How well do first-principles methods describe cubic CaVO3 (Pm-3m)?

Lattice constant a: calculated: GGA-PBE 3.804 Å; GGA-PBEsol 3.755 Å; r²SCAN 3.78 Å | experiment: 3.76 Å (cubic perovskite)